glassy SiO_x at x = 1.5 (Si44O66 structural model), one Ar atom, at one cell's bottleneck, in a ring of 10 Si and 9 O atoms, centred 2.53 Å from the nearest atom of the undisturbed glass, closest contact Ar to O 2.73 Å; PBE0-D3(BJ) on r2SCAN+rVV10 geometries (remark: not checked against measurements; the glass is a bond-switching model); energy barrier for permeation from the gas phase to the highest saddle point on the most favourable path through the glass: 0.34 eV; diffusion barrier (highest point on the lowest-barrier path through the glass, relative to the lowest-energy site): 0.56 eV